Simulation summary

Within r2SCAN+rVV10, Cr2Te2BrCl (space group Pmm2, #25) (at a temperature of 600 K) is found to have a median mean free path (MFP) of heat-conducting phonons of 19 nm, a median v_g (heat carriers) of 1.9 km s⁻¹ and a median heat-carrier lifetime of 8.6 ps.